DFT results

1. GeS$_{2}$ [No. 43], platinum substitutional on germanium (site 2 of 2), 1 in 12: hybrid DFT (HSE06) calculated max. energy gap near E$_{F}$ 1.275 eV, calculated occupied-unoccupied gap 1.275 eV; vs experimental value: undoped GeS2 (amorphous): optical gap = 3.07 eV (298 K, Tauc gap)